Computed values

Formula, Symmetry, Case, Method, V/N [Å3/atom]
Bi2O2S, "R-3m, #166", -, PBE+D3(BJ), 19
SnSi5C6, P3m1, -, GFN1-xTB (tight binding), 12
Cd2BaP2, "P-3m1, #164", +1.6% isotropic strain within the (0001) plane, PET-OMat-S (machine-learned potential), 27
β-AlLi, "Fd-3m, #227", uniaxial [001] strain of +3%, DFT-PBE, 16